Simulation summary

Compound & Symmetry & Method & Result \\
\hline
VCrC & #18 & r²SCAN & vanadium electric field gradient (V$_{zz}$) -4.95 ×10²¹ V/m²; η of the EFG at V 0.67; V quadrupolar coupling constant C$_Q$ (absolute value) 6.22 MHz; highest nuclear quadrupole resonance frequency of vanadium 1.27 MHz; chromium electric field gradient (V$_{zz}$) -3.72 ×10²¹ V/m²; η of the EFG at Cr 0.59 \\
NbNi$_3$Pd$_2$ & #65 & r²SCAN & real part of the dielectric function at 633 nm -0.96; imaginary part of the relative permittivity at 633 nm 36 \\
Mg$_4$Co & #72 & r²SCAN & C44 9.0 GPa; C55 32.5 GPa; C66 10.6 GPa \\
Cs$_2$Cd$_3$ScF$_{12}$ & #166 & r²SCAN & cesium electric field gradient (V$_{zz}$) -1.80 ×10²¹ V/m²; η of the EFG at Cs 0.00; Cs quadrupolar coupling constant C$_Q$ (absolute value) 0.150 MHz; highest nuclear quadrupole resonance frequency of cesium 0.032 MHz; cadmium electric field gradient (V$_{zz}$) -3.43 ×10²¹ V/m²; η of the EFG at Cd 0.41 \\
La$_2$PdN & #63 & r²SCAN & C11 127 GPa; C12 63.8 GPa; C13 53.3 GPa; C22 133 GPa; C23 73.5 GPa; C33 127 GPa \\
YCo$_2$Al$_9$ & #191 & r²SCAN & resistivity–mean free path product along the worst axis 29.0 ×10⁻¹⁶ Ω m² \\
NaCaCrCl6 & P-31c & HSE & largest sphere-integrated Cr moment magnitude 2.77 μB \\
K$_3$NdBi$_2$Se$_6$ & #12 & r2SCAN+rVV10 & E(VB) − E(VB−1) 0.12 eV \\
LaMoO$_4$F & #14 & r²SCAN & E above hull 9 meV per atom; cohesive energy of the solid 6.18 eV atom⁻¹; crystallographic density D$_x$ 4.70 g/cm3 \\
Rb2MoBr2F4 & I4/mmm & r2SCAN+U+rVV10 & ΔH$_f$ -2.46 eV atom⁻¹ \\
Tl$_3$ScSb$_2$Se$_6$ & #12 & r2SCAN+rVV10 & Bader partial charge averaged over Tl sites 0.55 e; Bader partial charge averaged over Sc sites 1.78 e; Bader partial charge averaged over Sb sites 1.06 e; Bader partial charge averaged over Se sites -0.92 e \\
Ca$_3$MgZn$_3$ & #12 & r²SCAN & real part of the dielectric function at 633 nm -13; imaginary part of the relative permittivity at 633 nm 7.7 \\